Computed values

Calculations on bulk AlAs (F-43m) in which Ge substitutes for 6.25% of the As (N_Ge = 1.4×10²¹ cm⁻³) (periodically repeated neutral dopants, lattice constants fixed at the undoped r2SCAN values) with r2SCAN (remark: not checked against measurements) yield a change in Fermi level penetration into the valence band caused by the spin–orbit interaction (undoped host, rigid-band model, matched hole concentration) of 0.087 eV.
With ωB97M-V/SMD//B3LYP-D4 with 12 explicit outer waters, we obtain for the aqueous equilibrium [Ce(H2O)9]⁴⁺ + C10H12N2O8⁴⁻ ⇌ [Ce(C10H12N2O8)(H2O)2] + 7 H2O (ligand, in any protonation state: ethylenediaminetetraacetate) (remark: this method missed its lab check; the method's mean absolute error on like measurements is 2.5 log units) a common logarithm of the equilibrium binding constant at 25 °C of 46.0 and a standard reaction Gibbs energy at 25 °C of -262.6 kJ mol⁻¹.
With PBEsol ΔSCF on r²SCAN+rVV10 geometries, we obtain for a C atom (in C2H8NSi; bonded to 3 H and N; one of 2 alike) of reacted SiH3(NMe2) (split into C2H8NSi (on Al and N) and H (on Al)) on bare AlN(10-10) (coverage 1.08 per nm²) (remark: its lab check passed, but had no case like this; other products may be lower) a C 1s binding energy (referenced to the vacuum level of the adsorbate-free surface, calibrated to one measured line) of 291.18 eV.
Calculations on TaF adsorbed on the Si-terminated TaSi2(10-12) surface precovered with 15.7 Si atoms/nm² (1.53 nm² surface supercell) with rev-vdW-DF2 (remark: the layer has a lower arrangement that the search missed; the layer is metastable) yield a net Bader charge of the adsorbate of 0.63 e, a change in work function due to adsorption of 0.11 eV and a highest harmonic vibrational frequency of the adsorbate of 588 cm-1.
Calculations on the surface reaction SiHF_ads → SiH_ads + F_ads on CoSi2(110), Co/Si termination with harmonic transition-state theory on RPBE//rev-vdW-DF2 yield a log10 of the forward rate constant in s⁻¹ at 200 °C of 5.2, a log10 of the forward rate constant in s⁻¹ at 300 °C of 6.4, a log10 of the forward rate constant in s⁻¹ at 400 °C of 7.3 and a log₁₀(k_−1/s⁻¹), reverse step, per site with θ = 1 for each reacting adsorbate, T = 300 °C of 4.3.
Calculations on MoTe2 (2H polytype, P63/mmc) containing 5.4×10²⁰ W atoms per cm³ on 4.17% of its Mo lattice sites (bulk layered compound, periodic impurities in the neutral charge state, lattice vectors from r2SCAN+rVV10 before doping, SOC off) with r²SCAN on r²SCAN+rVV10 geometries (remark: not checked against measurements) yield an electron–dopant scattering potential (rms matrix element × cell volume) for states 0.59 Å⁻¹ apart and 0.02 eV from the band edge of 4 eV Å³.
Calculations on an O atom (bonded to 1 In, 1 Ga and 2 Zn; 2.64 Å from the defect) at an O vacancy holding two H (charge 0; as two H on metals; the missing O was bonded to 3 In and 1 Zn; nearest metals Zn at 2.3 Å, In at 2.3 Å, In at 2.4 Å, In at 2.5 Å and In at 3.0 Å) in amorphous indium gallium zinc oxide with an atomic ratio of In:Ga:Zn = 1:3:6 with r2SCAN (remark: not checked against measurements; a learned potential made the glass; with the core hole its sign may differ) yield an initial-state ΔBE(O 1s) vs. the O mean in the defect-free film of -0.01 eV and an initial-state oxygen 1s core-electron binding energy minus that of the same atom without the defect of -0.06 eV.
Calculations on N2H4* → 2 NH2* on CH2CHCH2-precovered Mo(321) (2.7 CH2CHCH2/nm²) (1.11 nm² surface supercell) with harmonic transition-state theory on RPBE//rev-vdW-DF2 (remark: any barrier to entering the layer is left out) yield a log10 of the probability of reaction per impinging gas molecule at 300 °C, provided the layer does not block it of -2.4.
Calculations on the aqueous cleavage of the Si-N bond of Si(NH2)F2-NHSiH3 (a cluster model of silicon nitride) by the HO2⁻ anion with its O-O bond intact (plus 3 explicit H2O, etchant conc. 1 M, proceeding associatively) with ωB97M-V/SMD//B3LYP-D4 (remark: this method missed its lab check) yield a free energy of adduct intermediate IM3 with respect to the isolated reactants at 25 °C of -45.3 kJ mol⁻¹, a G_rel of the 4th TS (H transfer, 25 °C, zero at separated reactants) of -23.8 kJ mol⁻¹, a free energy of the adduct INT4 relative to the isolated reactants at 25 °C of -35.9 kJ mol⁻¹, a G_rel of the 5th TS (Si-N bond scission, T = 25 °C, referenced to separated reactants) of -10.2 kJ mol⁻¹ and a Gibbs energy ΔG of the post-reactive complex relative to the reactants at infinite separation (25 °C) of -49.9 kJ mol⁻¹.
With r2SCAN, we obtain for an extra Ir atom in organosilicate glass (SiCOH) with CH2 as a quarter of its bridges (charge state +3, averaged over the lowest-energy site in each cell) (remark: the glass is a bond-switching model) a net atomic charge of Ir from Bader analysis of 0.10 e and a net spin moment of 0.0 Bohr magnetons.
Calculations on an In atom (neighbours O at 2.09, 2.17, 2.17, 2.17 and 2.39 Å; H at 1.92 Å; nearest metal Zn at 2.86 Å; 1.92 Å from the defect) at interstitial H (charge -1; as H on metal; nearest metals In at 1.9 Å, In at 2.0 Å, Zn at 2.8 Å, In at 2.9 Å and Zn at 3.1 Å) in In-Zn-O in the amorphous phase (In:Zn at. ratio 1:2) with HSE06 on r²SCAN geometries (remark: such values missed their lab check, which had only other elements; a learned potential made the glass; usually not the lowest form at this charge; the sign means little, as η is near 1) yield a quadrupole coupling constant C_Q of ¹¹⁵In of -188 MHz and an electric-field-gradient (EFG) asymmetry η of 0.92.
Calculations on an O atom (bonded to C and Ti) of intact adsorbed Ti(OiPr)4 on bare Cu(111) (coverage 0.67 per nm²) with RPBE ΔSCF on r²SCAN+rVV10 geometries (remark: not checked against measurements; the hole is probably overscreened in this small cell; a charge-transfer final state, so the main line may lie higher) yield a core-level O 1s binding-energy shift (relative to O bonded to C and Ti in gaseous Ti(OiPr)4, after adding the adsorbate-free surface's work function) of 0.69 eV.
Calculations on the mean spectrum of 8 random O atoms in amorphous Ga-Zn oxide (Ga:Zn = 2:1) (defect-free, quenched sample 6, 1 eV broadening, energy scale calibrated to ZnO's measured peak) with r²SCAN with half a core hole (remark: such values missed their lab check; a learned potential made the glass) yield an O K-edge onset energy (σ = 0.25 Mb) of 532.76 eV, an intensity-weighted mean energy of the O K-edge absorption (528–548 eV) of 539.25 eV and a photon energy hν of the single maximum in the O K-edge photoabsorption cross-section of 536.9 eV.
With PBEsol + harmonic transition-state theory on rescaled r²SCAN geometries and vibrations, we obtain for interstitial N diffusion in VSi2 [P6222, #180] (transport along [001], the axis of lowest mobility) (remark: not checked against measurements) a log10 of the diffusion coefficient in m²/s at 100 °C of -18.2, a log10 of the diffusion coefficient in m²/s at 400 °C of -12.7, a log10 of the diffusion coefficient in m²/s at 800 °C of -10.1, an apparent activation energy of the diffusion coefficient at 400 °C of 0.92 eV and a base-10 logarithm of the Arrhenius prefactor for diffusion in m²/s at 400 °C of -5.8.
With r²SCAN+rVV10, we obtain for a free-standing (101) film of 6 cation layers cut from tetragonal (P42/nmc) HfO2 (indexed on a 3.6 × 3.6 × 5.2 Å cell, bare, doped with 2 In for Hf and 1 O vacancy per 45 Å² cell, dopants in the outermost cation layer) (remark: this method missed its lab check; includes the doped film's leaving its phase; the doped film is only metastable with the dopants in the middle; includes a rearrangement of a face with the dopants in the middle) a segregation energy of indium relative to the middle of the film, negative if favourable of -1.097 eV per In.
With r2SCAN, we obtain for the recoil ejection of H from the surface of Si(111) surface capped with one H per outermost atom and then modified by adding HCl at an areal density of 0.9 nm⁻² (outward normal impulse on an outermost hydrogen atom bound to 1 surface silicon atom, 1.15 nm² simulation cell at 0 K) (remark: this method missed its lab check on differences between elements' cohesive energies) a frozen-geometry removal energy E_rem of neutral H of 3.46 eV.